{"formula": "rhombohedral PtAu3", "sg": "R-3m, #166", "case": "element: Pt", "xc": "r2SCAN, with a core hole", "site-averaged platinum 4f7/2 XPS binding energy calculated with a core hole [eV]": 70.73, "range of Pt 4f7/2 core-level binding energies across sites [eV]": 0.00}